Calculated properties

crystal	symmetry	theory	B_0 [GPa]
TiZr4CN4	Immm	PET-OMAD-S (machine-learned potential)	239